Simulation summary

LaGaO3 (Imma), holes by r2SCAN+SOC => Seebeck coefficient (1e+18 cm⁻³ doping, 900 K) 869 μV/K, Seebeck coefficient (1e+19 cm⁻³ doping, 900 K) 671 μV/K, Seebeck coefficient (1e+20 cm⁻³ doping, 900 K) 473 μV/K, Seebeck coefficient (1e+21 cm⁻³ doping, 900 K) 275 μV/K
InGaSnO5 (P2/m), electrons by r2SCAN+SOC => Seebeck coefficient (1e+18 cm⁻³ doping, 900 K) -462 μV/K, Seebeck coefficient (1e+19 cm⁻³ doping, 900 K) -268 μV/K, Seebeck coefficient (1e+20 cm⁻³ doping, 900 K) -104 μV/K
Zn4Si2O7(OH)2·H2O (Imm2), conduction electrons by HSE06+SOC => Seebeck coefficient (1e+18 cm⁻³ doping, 900 K) -529 μV/K, Seebeck coefficient (1e+19 cm⁻³ doping, 900 K) -333 μV/K, Seebeck coefficient (1e+20 cm⁻³ doping, 900 K) -152 μV/K
CaGe4O9 (C2), holes by HSE06+SOC (remark: The holes are so heavy that they may hop rather than move in bands, which the calculation assumes) => Seebeck coefficient (1e+18 cm⁻³ doping, 900 K) 877 μV/K, Seebeck coefficient (1e+19 cm⁻³ doping, 900 K) 679 μV/K, Seebeck coefficient (1e+20 cm⁻³ doping, 900 K) 481 μV/K, Seebeck coefficient (1e+21 cm⁻³ doping, 900 K) 282 μV/K
KNO3 (R3m), holes by r2SCAN+SOC => Seebeck coefficient (1e+18 cm⁻³ doping, 900 K) 819 μV/K, Seebeck coefficient (1e+19 cm⁻³ doping, 900 K) 620 μV/K, Seebeck coefficient (1e+20 cm⁻³ doping, 900 K) 422 μV/K, Seebeck coefficient (1e+21 cm⁻³ doping, 900 K) 226 μV/K
ZnBe2Te3 (Cc), holes by HSE06+SOC => Seebeck coefficient (1e+18 cm⁻³ doping, 900 K) 597 μV/K, Seebeck coefficient (1e+19 cm⁻³ doping, 900 K) 400 μV/K, Seebeck coefficient (1e+20 cm⁻³ doping, 900 K) 213 μV/K, Seebeck coefficient (1e+21 cm⁻³ doping, 900 K) 79 μV/K
AgCuAl2Se4 (I-42m), conduction electrons by r2SCAN+SOC => Seebeck coefficient (1e+18 cm⁻³ doping, 900 K) -410 μV/K, Seebeck coefficient (1e+19 cm⁻³ doping, 900 K) -222 μV/K, Seebeck coefficient (1e+20 cm⁻³ doping, 900 K) -83 μV/K
Ba3Sb2O (Pbam), electrons by r2SCAN+SOC (remark: The undoped crystal's own electrons and holes change the coefficient by 10 μV/K or more up to 10¹⁸ per cm³ at 600 K and up to 10¹⁹ at 900 K, and the second set's often at heavier doping and lower temperature too. Those values hang on the gap, and on giving electrons and holes the same relaxation time. r2SCAN usually makes a gap too narrow. HSE06 gives these bands a gap of 0.90 eV) => Seebeck coefficient (1e+18 cm⁻³ doping, 900 K) -109 μV/K, Seebeck coefficient (1e+19 cm⁻³ doping, 900 K) -321 μV/K, Seebeck coefficient (1e+20 cm⁻³ doping, 900 K) -301 μV/K, Seebeck coefficient (1e+21 cm⁻³ doping, 900 K) -120 μV/K